Calculated properties

r²SCAN with spin–orbit coupling run on AgAl5Te8 [P-42m] (remark: The undoped crystal's own electrons and holes change the coefficient by 10 μV/K or more up to 10¹⁸ per cm³ at 900 K, and the second set's often at heavier doping and lower temperature too. Those values hang on the gap, and on giving electrons and holes the same relaxation time. r2SCAN usually makes a gap too narrow. HSE06 gives these bands a gap of 1.63 eV) finished: thermopower S (undoped, a direction, 900 K) = -85 μV K⁻¹, thermoelectric power of the undoped crystal parallel to the c axis at 900 K = -822 μV K⁻¹